First-principles data

formula, symmetry, system, theory, remark, result
PtNi₃Si₄, Pm, "biaxially strained by +2.4% in the (010) plane, cell otherwise fixed", PBE, -, ⟨dNN⟩ 2.354 angstrom; minimum first-shell distance around Ni 2.299 angstrom; distance from Ni to its farthest first-shell neighbor 2.862 angstrom
SbAlNAs, P3m1, fixed GaAlNAs cell, PBE, -, ⟨dNN⟩ 2.052 angstrom; avg. NN distance at the Sb site (3 neighbors) 2.146 angstrom
CdHgTe₂, P3m1, "-3% [11-20] uniaxial strain, lateral dimensions fixed", r2SCAN, -, ⟨dNN⟩ 2.812 angstrom; minimum first-shell distance around Hg 2.816 angstrom; distance from Hg to its farthest first-shell neighbor 2.825 angstrom
CaSn₃O₄, -, "two-dimensional crystal, ε_biax = +3% in plane", PBE, -, ⟨dNN⟩ 2.203 angstrom; distance between the outermost atomic planes 2.167 angstrom; minimum first-shell distance around O 2.133 angstrom; distance from O to its farthest first-shell neighbor 2.377 angstrom
PtPb₄, Ccce, fixed PtSn₄ cell, PBEsol, -, ⟨dNN⟩ 2.772 angstrom; avg. NN distance at the Pb site (2 neighbors) 2.797 angstrom
LiBiCl₄, -, "two-dimensional crystal, ε_biax = +0.75% in plane", PBE, -, ⟨dNN⟩ 2.699 angstrom; distance between the outermost atomic planes 3.108 angstrom; minimum first-shell distance around Cl 2.645 angstrom
CdS, P63mc, +1.2% shear strain between [11-20] and [1-100], PBE, -, ⟨dNN⟩ 2.567 angstrom; minimum first-shell distance around Cd 2.567 angstrom; distance from Cd to its farthest first-shell neighbor 2.571 angstrom
MnFePtNi₉, P4mm, "biaxially strained by -2.4% in the (110) plane, cell otherwise fixed", PBEsol, -, ⟨dNN⟩ 2.421 angstrom; minimum first-shell distance around Fe 2.407 angstrom; distance from Fe to its farthest first-shell neighbor 2.499 angstrom
Pb₂SiC, Pmm2, "-3.6% [001] uniaxial strain, lateral dimensions fixed", rev-vdW-DF2, -, ⟨dNN⟩ 2.231 angstrom; minimum first-shell distance around Pb 2.410 angstrom; distance from Pb to its farthest first-shell neighbor 3.172 angstrom
Ge3Si11, R3m, "+1% uniaxial strain along [0001], other dimensions held", PBEsol, -, ⟨dNN⟩ 2.374 angstrom; minimum first-shell distance around Ge 2.386 angstrom; distance from Ge to its farthest first-shell neighbor 2.463 angstrom
ZrSiCSn, P3m1, fixed PbSiCSn cell, rev-vdW-DF2, -, ⟨dNN⟩ 2.411 angstrom; first-shell ⟨d⟩ at the Zr site 3.184 angstrom
Ru₇Rh₃, P3m1, "biaxially strained by +3% in the (10-10) plane, cell otherwise fixed", PBEsol, -, ⟨dNN⟩ 2.661 angstrom; minimum first-shell distance around Rh 2.701 angstrom; distance from Rh to its farthest first-shell neighbor 2.812 angstrom
Ni₆CuAl, P4/mmm, under +5.4% shear between [001] and [110], PBEsol, -, ⟨dNN⟩ 2.426 angstrom; minimum first-shell distance around Cu 2.421 angstrom; distance from Cu to its farthest first-shell neighbor 2.516 angstrom
AsSbSTe₂, -, "two-dimensional crystal, ε_biax = +3.2% in plane", LDA, -, ⟨dNN⟩ 2.797 angstrom; distance between the outermost atomic planes 6.622 angstrom; minimum first-shell distance around Sb 2.681 angstrom; distance from Sb to its farthest first-shell neighbor 2.681 angstrom
BaCaMgTeO6, F-43m, on the lattice of BaSrMgTeO6, PBEsol, -, ⟨dNN⟩ 2.128 angstrom; avg. NN distance at the Ca site (12 neighbors) 2.835 angstrom
Zr₃Mo₄CrN₈, P3m1, "+1.6% [0001] uniaxial strain, lateral dimensions fixed", PBEsol, doubtful, ⟨dNN⟩ 2.180 angstrom; minimum first-shell distance around Mo 2.162 angstrom; distance from Mo to its farthest first-shell neighbor 2.212 angstrom
Ge₅Si₉, Cm, under +3.6% shear between [001] and [010], PBE, -, ⟨dNN⟩ 2.383 angstrom; minimum first-shell distance around Ge 2.403 angstrom; distance from Ge to its farthest first-shell neighbor 2.490 angstrom
Co₅Ag₆Au, P3m1, fixed Co₅Ag₆Cu cell, PBE, -, ⟨dNN⟩ 2.614 angstrom; avg. NN distance at the Au site (12 neighbors) 2.857 angstrom
W₄SeS₇, Cm, "biaxially strained by -3% in the (100) plane, cell otherwise fixed", r²SCAN+D3(BJ), -, ⟨dNN⟩ 2.394 angstrom; minimum first-shell distance around Se 2.505 angstrom; distance from Se to its farthest first-shell neighbor 2.507 angstrom
PbGe₇, P3m1, "+3.6% [1-100] uniaxial strain, lateral dimensions fixed", PBE, -, ⟨dNN⟩ 2.554 angstrom; minimum first-shell distance around Pb 2.708 angstrom; distance from Pb to its farthest first-shell neighbor 2.784 angstrom
MgZnAl₄O₈, F-43m, fixed MgZnGa₄O₈ cell, PBE, -, ⟨dNN⟩ 2.002 angstrom; avg. NN distance at the Al site (6 neighbors) 1.995 angstrom
Sn₂GeSi, P-4m2, "biaxially strained by +1% in the (001) plane, cell otherwise fixed", PBEsol, -, ⟨dNN⟩ 2.631 angstrom; minimum first-shell distance around Sn 2.624 angstrom; distance from Sn to its farthest first-shell neighbor 2.654 angstrom
WMoS₃Se, P3m1, under +4.5% shear between [1-100] and [11-20], PBE+D3(BJ), -, ⟨dNN⟩ 2.409 angstrom; minimum first-shell distance around Se 2.503 angstrom; distance from Se to its farthest first-shell neighbor 2.535 angstrom
Nb₃VSe₈, P3m1, under +1.12% shear between [0001] and [1-100], PBE+D3(BJ), -, ⟨dNN⟩ 2.564 angstrom; minimum first-shell distance around Se 2.492 angstrom; distance from Se to its farthest first-shell neighbor 2.595 angstrom